With SevenNet-l3i5 (machine-learned potential), we obtain for tetragonal Ba2SnPbO6 (No. 87) a volume of 15.6 Å³/atom.
Calculations on rhombohedral ordered Hg0.5Zn0.5S (No. 160) with GGA-PBE yield a volume of 23.7 Å³/atom.